Computed values

r2SCAN gives Ag2AlGaTe4 in I-4 an electron effective mass of 0.12 m_e.
PBE predicts that Al6Sb2PAs3 in Cm, monoclinic has an electron effective mass of 0.12 m_e.